Nb2Sn3S10 in C2/m (+1.5% shear strain between [010] and [100]) was studied in rVV10, where its mean electron effective mass equals 1.43 electron masses.
Within MACE-MPA-0 (machine-learned potential), KTlInTiCl6 in R3 (+1% biaxial strain parallel to (11-20)) is found to have an energy relative to the unstrained cell of 0.410 meV/atom and a mean in-plane stress, positive in tension of 0.208 GPa.
Within DFT (PBEsol), WTiIr2O8 in Cmm2 (+0.5% biaxial strain parallel to (100)) is found to have a volume of 10.9 Å³ per atom.
Within SevenNet-l3i5 (machine-learned potential), Re5FeCo4 in P4/mmm is found to have a formation energy of 0.16 eV per atom.